DFT results

Sr2ZnNAs (space group P21/m)
functional: HSE
theoretical direct gap Eg,dir: 1.538 eV

Cu2 Li1 Se4 Ta1 (space group P-42m), As replacing Se (AsSe), 1 out of 16
functional: HSE
theoretical largest gap near EF: 1.539 eV
theoretical gap between the highest occupied and lowest unoccupied levels: 0.688 eV
total magnetization of the cell: 1 μB
maximum site-projected spin moment: 0.244 μB

Ag1 Br6 Ca2 Na1 (space group R3), In replacing Ca (InCa) (site 1 of 2), 1 out of 6
functional: r²SCAN
a-axis lattice constant: 7.287 Å
unit cell dimension c: 19.86 Å
average distance from the impurity site to the 6 nearest atoms: 2.920 Å
change in cell volume per atom: 0.047 %

Sc2 Y3 (space group C2/c), (001) facet, 12.4-Å-thick slab
functional: PET-MAD-S 1.6 (machine-learned potential)
specific surface energy: 1.29 J m-2

YPt2Pd3 (space group R-3m), (0001) surface, 21.1 Å film
functional: r²SCAN
specific surface energy: 1.54 J m-2

Ge3 Si4 Sn5 (space group Pm), neutral antisite Si on the Sn sublattice (SiSn) (site 5 of 5), supercell size: 24 atoms
functional: HSE
near-Fermi-level density of states (DOS, window half-width ≈ 0.4 eV): 0.036 states/eV per atom

Ti4CrCN4 (space group R-3m), neutral C vacancy, 40-atom cell, from the pure elements
functional: GGA-PBEsol
formation energy: 1.11 eV

Ce1 In1 Pd2 (space group P6_3/mmc), Ag replacing In (AgIn), 1 out of 8
functional: GGA-PBEsol
near-Fermi-level density of states (DOS, window half-width ≈ 0.4 eV): 2.526 states/eV per atom
near-EF spin polarization: 41.38 %
total magnetization of the cell: 4.361 μB
maximum site-projected spin moment: 0.484 μB

TaNbNi2Al4 (space group Cm), Zr substituting for Ta, 1 in 4
functional: HSE
near-Fermi-level density of states (DOS, window half-width ≈ 0.4 eV): 0.411 states/eV per atom

Al3 Ti2 Zn1 (space group P6_3/mmc), (10-10) facet, 4.4-Å-thick slab
functional: GGA-PBEsol
near-Fermi-level density of states (DOS, window half-width ≈ 0.2 eV): 0.905 states/eV per atom

Gd1 S2 Tl1 (space group R-3m), P replacing S (PS), 25% P doping
functional: HSE
theoretical largest gap near EF: 0.310 eV
theoretical gap between the highest occupied and lowest unoccupied levels: 0.000 eV

Ni2 Sc1 Y1 Zn1 (space group Imm2)
functional: HSE
theoretical band gap: 0.00 eV

Ag1 Ir2 Mg3, (110)-oriented film, thickness ≈ 11 Å, indices referred to the ordered cell
functional: HISS
theoretical band gap: 0.00 eV

Cu1 P2 Pd7 (space group Fmmm), Fe replacing Pd (FePd) (12-fold site), 1 out of 21
functional: r²SCAN
near-Fermi-level density of states (DOS, window half-width ≈ 0.4 eV): 0.493 states/eV per atom
near-EF spin polarization: -9.51 %
total magnetization of the cell: 3.397 μB
maximum site-projected spin moment: 3.358 μB

Ba3FeRuZnO9 (space group P3m1)
functional: GGA-PBEsol
remark: not the ground state
net magnetization: 0.39 Bohr magnetons per atom

Ca1 La5 (space group P4/mmm), (110) facet, 7.7-Å-thick slab
functional: r²SCAN
E_vac − EF: 2.81 eV